First-principles data

formula & symmetry & case & theory & D(E) averaged from about 0.2 eV below to about 0.2 eV above E$_F$ [states/eV per atom] & energy relative to the unstrained structure [meV atom⁻¹] & average in-plane normal stress (+ tensile, − compressive) [GPa] \\
\hline
Nb$_2$V$_3$Al & R-3m, No. 166 & (11-20) in-plane biaxial strain of -2.4% & r2SCAN+SOC & 0.989 & 15.03 & -6.956 \\